Computed values

## diffusion of sulfur along the Σ3 (111)[11̄0] symmetrical tilt grain boundary in face-centered cubic rhodium
DFT (r2SCAN) results
remark: this method missed its lab check
migration barrier of the pair of substitutional S and a vacancy on Rh sites (along [1-10]): 1.15 eV
migration barrier of the pair of substitutional S and a vacancy on Rh sites (along [11-2]): 1.15 eV
migration barrier of the S interstitial or interstitialcy (along [1-10]): 1.41 eV
migration barrier of the S interstitial or interstitialcy (along [11-2]): 1.41 eV